Q: What does r2SCAN give for an interstitial Cl atom in Pt (No. 225) (Cl at its preferred site, with 4 Pt in its coordination shell) (remark: run without spin, though r2SCAN would give the crystal moments)?
A: The shortest Cl-Pt interatomic distance is 2.15 Å and the separation of the chlorine atom from the closest ideal Cl-neighboring platinum lattice site is 1.71 Å.

Q: What does r2SCAN give for an unsupported 0.95-nm-thick nanosheet with (100) faces, made of Mo (No. 229) (number of atomic layers N = 6)?
A: The DOS at EF is 0.771 states/(eV atom).

Task: estimate the HSE06 result for an Au-for-Hf substitution in ordered Hf0.5Zr0.5O2 (No. 2) (atomically ordered alloy) (remark: a charge may not be stable).
Answer: PL band width W(300 K) for hole capture by the -2 state 0.73 eV

Q: What does RPBE//rev-vdW-DF2 give for the reaction Hf(NH2)Cl3* + H* → Hf(NH2)Cl2* + HCl* on Hf/N-terminated HfN(100) (remark: the program warned about an electronic state; freeing the products takes more than this barrier; a much lower path may exist; probably too high; only an estimate, as no saddle converged; a reactant or product has no intact minimum)?
A: The activation energy Ea (reference: reactants adsorbed separately) is 3.09 eV.